DFT results

[HSE06 hybrid DFT] cubic Mg1 O1 (Fm-3m), Ti incorporated on the Mg sublattice, charge +1, spin 1/2, about D4h symmetry, nucleus: Mg with 6 O at 2.08 to 2.13 Å, 3.0 Å from the atom with the most spin, mean of 4 alike (remark: the isotropic part lacks core polarization): isotropic ²⁵Mg hyperfine coupling a = -0.53 MHz, axial ²⁵Mg hyperfine coupling b (A∥ = a + 2b) = -0.16 MHz